We ran RPBE//rev-vdW-DF2 on hydrogen transfer from adsorbed Si₃H₈ to the Si-terminated TiSi(210) surface (b < c < a setting) to form adsorbed SiH₃SiHSiH₃ (remark: an adsorbate has partly split; it probably has a faster way to split) and found that its activation barrier from the adsorbed reactant is 0.63 eV.

When a (100)-oriented TiO₂/SiO₂ superlattice in the rutile structure (2 and 1 cation planes in turn, stress-free, space group Pnnm) is calculated with DD-PBE0 on r²SCAN+rVV10 geometries (remark: not checked against measurements), the theoretical band gap is 3.20 eV.

When a C atom (in a molecule with no bond to the surface; bonded to 3 H and N; one of 6 alike) of intact adsorbed SiH(NMe2)3 on (101)-oriented α-cristobalite SiO₂ with a single-silanol surface concentration of 4.9 × 10¹⁴ cm⁻² (surface coverage 0.61 nm⁻²) is calculated with r²SCAN ΔSCF on r²SCAN+rVV10 geometries (remark: its lab check passed, but had no case like this), the core-level C 1s binding energy (from the vacuum level of the adsorbate-free surface, calibrated to one measured line) is 290.85 eV.

We ran ωB97M-V//ωB97X-D3(BJ) on gaseous MoCl5(NH2) (name: amidopentachloromolybdenum) and found that its Cl 3p share of the orbital emptied by vertical ionization is 99 % and its root-mean-square radius of the orbital emptied by vertical ionization is 2.1 Å.

When As on B's site in BN (space group F-43m) (charge +2, no free-carrier scattering, 1e20 defects/cm³) is calculated with r²SCAN + T-matrix and Boltzmann transport (remark: this method missed its lab check on dopants that give free carriers; the defect's scattering is probably a little low), the lattice thermal conductivity at 300 K (with only the defect's force-constant change) is 634 W/(m K).

When Ca2Os3B5 (space group C2) (r2SCAN structure, axes b < c < a) is calculated with PBEsol + Boltzmann transport with a constant mean free path (remark: the same calculation in r2SCAN missed its lab check; the mean Hall coefficient's sign depends on the scattering that is assumed), the ordinary weak-field Hall coefficient at 295 K (negative if electron-like) (averaged over directions) is -0.082 ×10⁻¹⁰ m³/C.

We ran ωB97M-V//ωB97X-D3(BJ) on gaseous TiHF2⁻ (anion of: difluorohydridotitanium) and found that its ground-state spin multiplicity is 3.

When tetragonal Ge₂Rh₂Sr (space group I4/mmm) (crystal structure from r2SCAN) is calculated with LAK, the mean Fermi velocity is 7.21 ×10⁵ m/s.

When the gas-phase dissociative electron attachment e⁻ + SiMe(NEt2) → SiMe + NEt2⁻ is calculated with B2GP-PLYP-D3(BJ)//ωB97X-D3(BJ) (remark: not checked against measurements), the thermochemical threshold energy at 0 K is 3.32 eV.

When the band of the Ge-H stretch of GeH bonded to three Ge (9 modes per cell) on hydrogen-terminated germanium (111) with one hydrogen atom on every surface atom (slab model with a cell area of 1.2 nm²) is calculated with rev-vdW-DF2, the harmonic wavenumber (intensity-weighted mean) is 1964 cm-1.

When acid hydrolysis of the Si–N bond in the silicon nitride cluster model Si(OH)₂F-NHSiH₃ by H₃O⁺ in aqueous solution (with 3 extra explicit water molecules and 1 M etchant, via an associative route) is calculated with r²SCAN-D4/SMD//B3LYP-D4 (remark: this method missed its lab check), the Gibbs energy of the reactant complex relative to the separated reactants (25 °C) is 30.2 kJ/mol, the Gibbs energy of the first transition state relative to the separated reactants (Si-O forms, 25 °C) is 46.4 kJ/mol, the Gibbs energy of the first intermediate relative to the separated reactants (adduct, 25 °C) is 18.6 kJ/mol, the Gibbs energy of the second transition state relative to the separated reactants (H transfer, 25 °C) is 13.4 kJ/mol, the Gibbs energy of the second intermediate relative to the separated reactants (adduct, 25 °C) is 9.4 kJ/mol and the Gibbs energy of the third transition state relative to the separated reactants (Si-N breaks, 25 °C) is 27.4 kJ/mol.

We ran RPBE on rescaled rev-vdW-DF2 geometries on CuAl₂(001) (θ phase, Al termination) with Ag on one top-plane Al site (remark: the same calculation in rev-vdW-DF2 missed its lab check on pure metals) and found that its substitution energy (Ag taken from solid Ag, Al returned to solid Al) is 0.04 eV and its segregation energy (from the like site 4.7 Å deep, negative if this site is favored) is -0.37 eV.